{"compound": "Mo3SnTe8", "system": "two-dimensional (2D) nanosheet, +2.4% in-plane biaxial strain", "method": "GGA-PBE", "remark": "doubtful", "workfunction [eV]": 4.57}
{"compound": "Ta3CP2", "space_group": "#155", "method": "GGA-PBE", "average volume per atom [Å^3/atom]": 14.6}
{"compound": "InAlSe3", "space_group": "#155", "method": "GGA-PBE", "density [g/cm³]": 5.276, "⟨d_NN⟩ [Å]": 2.623, "cell parameter a [Å]": 6.756, "unit-cell parameter c [Å]": 18.09, "average distance from the Se site to the atoms in its nearest-neighbour shell [Å]": 2.643}
{"compound": "MoReSe4", "system": "two-dimensional (2D) nanosheet", "method": "GGA-PBE", "workfunction [eV]": 4.30}
{"compound": "PdSb2", "space_group": "C2/c", "system": "-1.2% biaxial strain in the (001) plane", "method": "r²SCAN", "E_strained − E_unstrained [meV/atom]": 2.720, "average of the two in-plane principal stresses (tension taken as positive) [GPa]": -1.395}
{"compound": "TiTa3Co8", "space_group": "#156", "system": "uniaxially strained by -0.75% along [0001]", "method": "GGA-PBEsol", "average volume per atom [Å^3/atom]": 12.0}
{"compound": "PtPdSe2S2", "system": "two-dimensional (2D) nanosheet, -0.8% in-plane biaxial strain", "method": "GGA-PBE", "remark": "doubtful", "hole effective mass (harmonic mean over directions) [m0]": 1.058}
{"compound": "HfTiNi2Si4", "space_group": "#6", "system": "+2% [100] uniaxial strain, lateral dimensions fixed", "method": "MACE-MPA-0 (machine-learned potential)", "E_strained − E_unstrained [meV/atom]": 4.084, "uniaxial tensile stress (negative in compression) [GPa]": 4.511}
{"compound": "monoclinic niobium ditelluride", "space_group": "#12", "method": "r2SCAN+D3(BJ)", "shortest Te nearest-neighbour distance [Å]": 2.669, "longest Te bond length in the first coordination shell [Å]": 2.912}
{"compound": "MoWO6", "space_group": "Amm2", "system": "-1.6% biaxial strain in the (001) plane", "method": "GGA-PBEsol", "average volume per atom [Å^3/atom]": 13.8}
{"compound": "hcp Re", "space_group": "P63/mmc", "method": "r²SCAN", "remark": "doubtful", "average Fermi velocity [10⁵ m/s]": 5.236}
{"compound": "BaSrZr2O6", "space_group": "R3m", "method": "rigid-ion Morse (force field)", "remark": "doubtful", "min. optical phonon freq. at Γ (imag. as negative) [cm^-1]": -67.93}